First-principles data

Calculations on Rb<sub>2</sub>InBiBrCl<sub>5</sub> (P1) with SOGGA11-X yield a calculated band gap of 4.4 eV.

Calculations on AgAl(100) (P4/mmm) (12.8 Å thin film) with HSE06 yield a calculated band gap of 0.0 eV.

Calculations on the tetragonal Br2 Cl4 Cs2 Ir1 (1 0 0) surface (I4/mmm) (11.1 Å film) with HSE06 (remark: doubtful) yield a calculated band gap of 1.0 eV.

With HSEsol+SOC, we obtain for Ge<sub>2</sub>STe(100) (P2<sub>1</sub>/m) (11.5 Å thin film) (remark: doubtful: the cells may differ in a second way, such as a distortion that only some of them made, so their differences needn't come from the stated change) a calculated band gap of 1.3 eV.

Calculations on MgIn3Ga2O8 (Imm2) with LDA yield a calculated band gap of 0.0 eV.

Calculations on a film with its surfaces parallel to the (100) planes of RbCuF<sub>3</sub> (thickness of about 12 Å, with substitution of the outermost F by H) with HSE06 (remark: doubtful) yield a calculated band gap of 0.5 eV.

With HSE06, we obtain for InSnSb (F-43m) a calculated band gap of 0.0 eV.

With PBEsol+U+SOC, we obtain for TmSb(001) (Fm-3m) (12.2 Å thin film) a calculated band gap of 0.0 eV.

With r2SCAN, we obtain for VPd<sub>3</sub>Cu<sub>2</sub> (P4/mmm) a calculated band gap of 0.0 eV.

With HSE06, we obtain for SrZn<sub>2</sub>In (R3m) a calculated band gap of 0.0 eV.

With PBEsol, we obtain for Ba<sub>2</sub>PdO<sub>3</sub>(001) (Immm) (6.6 Å thin film) a calculated band gap of 0.0 eV.

With r²SCAN+D3(BJ)-ATM, we obtain for Rb<sub>2</sub>AgBiCl<sub>6</sub> (I4/m) a calculated band gap of 2.5 eV.